Al–ligand bond cleavage on Al-terminated Al3Ta(110) (Al(CH3CH(CH2)CH3)I* → AlI* + CH3CH(CH2)CH3*) by harmonic transition-state theory on rev-vdW-DF2 (remark: this method missed its lab check on barriers; the surface itself rearranges) → 300 °C reverse rate constant per site at unit coverages, log10(k/s⁻¹) 11.7
pristine (-111) facet of monoclinic-phase HfO2, ordered monolayer of the phosphonic acid C8H19O3P (R-PO(OH)2 → RPO3H* + H*, R = octyl, H* on a surface anion), Γ = 2.29 molecules nm⁻², 1/cell by optB88-vdW on rev-vdW-DF2 geometries (remark: this kind of calculation missed its lab check; such changes were mostly too negative; protons moved, so the layer isn't quite the equation's product) → change in work function after coating, taken as the vacuum-level step with band bending neglected -1.28 eV
oxidative addition reaction RhCl(CO) + CH3CH2I → Rh(C2H5)ClI(CO) in the gas phase by transition-state theory with Eckart tunneling on CCSD(T)//ωB97X-D3(BJ) (remark: the same calculation in ωB97M-V missed its lab check on rates; needs a change of spin, so may be far slower; overstated, as the saddle lies below the reactants; may be far slower at low pressure; backside and radical paths weren't searched; its basis overbinds saddles with such heavy atoms, so the barrier is probably too low) → log10 of the high-pressure rate constant k_∞ (cm³ molecule⁻¹ s⁻¹) on the singlet potential energy surface at T = 100 °C -9.6, log10 of the high-pressure rate constant k_∞ (cm³ molecule⁻¹ s⁻¹) on the singlet potential energy surface at T = 200 °C -9.6, log10 of the high-pressure rate constant k_∞ (cm³ molecule⁻¹ s⁻¹) on the singlet potential energy surface at T = 300 °C -9.8, log10 of the high-pressure rate constant k_∞ (cm³ molecule⁻¹ s⁻¹) on the singlet potential energy surface at T = 400 °C -10.2
slab model of the orthorhombic Pca21 Hf0.5Zr0.5O2 (100) surface (free-standing, 4 cation layers), [001] polar axis, Hf and Zr on alternating atomic planes, pristine surfaces by r²SCAN on r²SCAN+rVV10 geometries (remark: not checked against measurements) → parent bulk phase energy with the monoclinic (P21/c) bulk set to zero 54.6 meV per cation
amorphous SiO2 surface with Si-CH3 species at an areal density of 4.1 nm⁻², O atom (in C5H2F6O2; bonded to H and C; donating an H bond to O) of reacted hexafluoroacetylacetone (enol) (turned into C6H5F6O2 (with CH3 from the slab, on Si)), adsorbate coverage of 0.69 per nm² by PBEsol ΔSCF on r²SCAN+rVV10 geometries (remark: not checked against measurements; one small patch, and a learned potential made the glass; other products may be lower) → core-level O 1s binding-energy shift (relative to O bonded to H and C in gaseous Hhfac) -1.90 eV
TaC (tantalum monocarbide) (space group Fm-3m), random distribution of W on the Ta sublattice, concentration 6% on the tantalum sublattice, 2.9 per 100 sites overall by DFT (PBEsol) → N(E_F) 0.33 states/(eV atom)
gas-phase DEA reaction CF3NO + e⁻ → CF3N⁻ + O, parent molecule: trifluoronitrosomethane by r²SCAN-D4//ωB97X-D3(BJ) (remark: not checked against measurements) → 0 K thermochemical limit for the reaction 2.45 eV
elementary step CHCHCHC(ads) → CHCHCH(ads) + C(ads) on tetragonal MoSi2(112) with Si termination by harmonic transition-state theory on optB88-vdW//rev-vdW-DF2 (remark: the same calculation in rev-vdW-DF2 missed its lab check on barriers) → log10 of the rate constant of the forward reaction in s⁻¹ at 200 °C -6.8, log10 of the rate constant of the forward reaction in s⁻¹ at 300 °C -3.4, log10 of the rate constant of the forward reaction in s⁻¹ at 400 °C -0.9